| compound | symmetry | case | theory | remark | result |
|---|---|---|---|---|---|
| Ba3Al2SnO9 | P-3m1 | - | vdW-DF | - | density of states within about 0.4 eV of the Fermi energy 0.759 states/eV per atom |
| NbAu2Ag | Cm | neutral Au self-interstitial (Au_i), supercell size: 36 atoms | hybrid DFT (HSE06) | - | density of states within about 0.4 eV of the Fermi energy 0.393 states/eV per atom |
| TaVPt14 | P4/mmm | - | DFT (PBEsol) | - | density of states within about 0.4 eV of the Fermi energy 0.982 states/eV per atom |
| Hf2Ti3VN6 | Pm | - | DFT (r2SCAN) | - | density of states within about 0.4 eV of the Fermi energy 0.395 states/eV per atom; spin polarization P close to the Fermi level 8.69 %; largest local magnetic moment (spin contribution) 1.790 Bohr magnetons |
| Hf2MoPt | P4/mmm | V substituting for Hf, 1 in 16 | DFT (PBEsol) | - | density of states within about 0.4 eV of the Fermi energy 0.649 states/eV per atom |
| Y2CoAl | P4/mmm | - | BEEF-vdW | - | density of states within about 0.4 eV of the Fermi energy 0.584 states/eV per atom; spin polarization P close to the Fermi level 8.89 %; largest local magnetic moment (spin contribution) 1.152 Bohr magnetons |
| Co3In2O8 | C2/m | - | DFT (PBEsol) | - | density of states within about 0.4 eV of the Fermi energy 0.618 states/eV per atom; spin polarization P close to the Fermi level -32.36 %; largest local magnetic moment (spin contribution) 0.341 Bohr magnetons |
| Au2Ag | Pnma | neutral Au vacancy defect (VAu) (site 2 of 2), supercell size: 24 atoms | r2SCAN+SOC | - | density of states within about 0.4 eV of the Fermi energy 0.263 states/eV per atom |
| ordered HfPt6Al0.5Ga0.5 | I4/mmm | - | r2SCAN+SOC | - | density of states within about 0.4 eV of the Fermi energy 0.464 states/eV per atom; enthalpy of mixing ΔH_mix from the P4/mmm end members HfPt6Ga and HfPt6Al 0.687 meV per atom |
| Ru2CoAl3 | Fmmm | - | r2SCAN+rVV10+SOC | doubtful | density of states within about 0.4 eV of the Fermi energy 0.584 states/eV per atom |
| Mg2Pd3Cu3 | Pmmm | Cu-site Zn (ZnCu) (next to 4 Cu, 4 Mg and 4 Pd), 1 out of 12 | DFT (PBEsol) | - | density of states within about 0.4 eV of the Fermi energy 0.245 states/eV per atom |
| TaSn3SSe7 | P3m1 | S-site Br (BrS), 1 out of 4 | DFT (LDA) | - | density of states within about 0.4 eV of the Fermi energy 0.276 states/eV per atom |